{"formula": "Fe-Pd-Zn-Ag compound Fe4Pd6ZnAg", "sg": "I4/mmm", "xc": "PBEsol", "volume [Å³ per atom]": 13.7}